crystal  system  theory  shortest Cl-Cu bond length between adsorbate and surface [Å]
atomic Cl adsorbed on Cu(100), with half a layer of Cl in fourfold hollows (c(2×2))  coverage of 0.99 nm⁻²  vdW-DF2  2.47